Simulation summary

HSE06+rVV10 on r2SCAN+rVV10 geometries predicts that a single Li atom on free-standing graphene with a double vacancy in its 555-777 reconstruction (remark: the same calculation in r2SCAN+rVV10 missed its lab check) has a binding energy (at its deepest site, against the free atom, positive if bound) of 2.73 eV, an energy relative to the free atom (at the transition state for passing through) of 0.08 eV, an energy relative to an adatom on the pristine sheet (at its deepest site) of -1.40 eV and an energy relative to an adatom on the pristine sheet (at the transition state for passing through) of 1.40 eV.
HSE06+rVV10 on r2SCAN+rVV10 geometries predicts that one Nb atom on a free-standing trigonal-prismatic (1H) WS<sub>2</sub> monolayer missing one S atom from its upper face (remark: the same calculation in r2SCAN+rVV10 missed its lab check) has a binding energy (at its deepest site, against the free atom, positive if bound) of 5.48 eV, an energy relative to the free atom (at the transition state for passing through) of -0.52 eV, an energy relative to an adatom on the pristine sheet (at its deepest site) of -3.38 eV and an energy relative to an adatom on the pristine sheet (at the transition state for passing through) of 1.58 eV.
r2SCAN+rVV10 gives single Ir atom on Se-deficient freestanding monolayer 1T-PtSe<sub>2</sub>, with a closest pair of Se atoms removed from the top and bottom surfaces (remark: this method missed its lab check; a lower state that displaces an atom of the sheet isn't counted) a binding energy (at its deepest site, against the free atom, positive if bound) of 5.86 eV, an energy relative to bulk Ir (at its deepest site) of 1.72 eV and an energy relative to an adatom on the pristine sheet (at its deepest site) of -2.03 eV.
RPBE on r2SCAN+rVV10 geometries gives one Mg atom on free-standing monolayer h-BN with a six-atom hole (one ring) whose 6 rim atoms each carry one H (remark: the same calculation in r2SCAN+rVV10 missed its lab check) a binding energy (at its deepest site, against the free atom, positive if bound) of -0.06 eV, an energy relative to the free atom (at the transition state for passing through) of 1.93 eV, an energy relative to an adatom on the pristine sheet (at its deepest site) of 0.01 eV and an energy relative to an adatom on the pristine sheet (at the transition state for passing through) of 1.87 eV.
RPBE on r2SCAN+rVV10 geometries gives single Ir atom on unsupported 1H-phase MoSe<sub>2</sub> monolayer with one Mo atom removed (remark: the same calculation in r2SCAN+rVV10 missed its lab check) a binding energy (at its deepest site, against the free atom, positive if bound) of 8.96 eV, an energy relative to the free atom (at the transition state for passing through) of -4.82 eV, an energy relative to an adatom on the pristine sheet (at its deepest site) of -6.77 eV and an energy relative to an adatom on the pristine sheet (at the transition state for passing through) of -2.63 eV.
r2SCAN+rVV10 predicts that one Sn atom on free-standing monolayer 1H-MoS<sub>2</sub> with O substituting both S atoms of one column (remark: this method missed its lab check) has a binding energy (at its deepest site, against the free atom, positive if bound) of 1.40 eV, an energy relative to the free atom (at the transition state for passing through) of 4.13 eV, an energy relative to bulk Sn (at its deepest site) of 1.99 eV, an energy relative to bulk Sn (at the transition state for passing through) of 7.52 eV, an energy relative to an adatom on the pristine sheet (at its deepest site) of -0.21 eV and an energy relative to an adatom on the pristine sheet (at the transition state for passing through) of 5.32 eV.
RPBE on r2SCAN+rVV10 geometries predicts that single Nb atom on suspended h-BN monolayer with a tetravacancy centred on one N whose 6 edge atoms are each terminated by one H (remark: the same calculation in r2SCAN+rVV10 missed its lab check; a lower state that displaces an atom of the sheet isn't counted) has a binding energy (at its deepest site, against the free atom, positive if bound) of 0.45 eV and an energy relative to an adatom on the pristine sheet (at its deepest site) of 0.01 eV.
HSE06+rVV10 on r2SCAN+rVV10 geometries predicts that one Na atom on free-standing monolayer 1H-MoS2 with a 21.8° tilt boundary of pentagons and heptagons, with S-S bonds (remark: the same calculation in r2SCAN+rVV10 missed its lab check) has a binding energy (at its deepest site, against the free atom, positive if bound) of 2.72 eV, an energy relative to the free atom (at the transition state for passing through) of 0.69 eV, an energy relative to an adatom on the pristine sheet (at its deepest site) of -1.25 eV and an energy relative to an adatom on the pristine sheet (at the transition state for passing through) of 2.15 eV.